Calculated properties

| formula | symmetry | functional | remark | result |
|---|---|---|---|---|
| Zn5HgCdO7 | R3m | CAM-B3LYP | - | computed minimum direct band gap 3.863 eV |
| MnPbCs2Br6 | P-3m1 | LDA | doubtful: it includes the strain energy of another functional's geometry | formation energy from the elements -1.4 eV per atom |
| La2SbTe | P4/mmm | WC | - | average DOS within approximately ±0.2 eV of the Fermi level 0.435 states/eV per atom; average electron speed at the Fermi level 6.201 10⁵ m/s |
| LaYSn2 | Amm2 | LAK | - | average DOS within approximately ±0.2 eV of the Fermi level 0.602 states/eV per atom; average electron speed at the Fermi level 4.164 10⁵ m/s |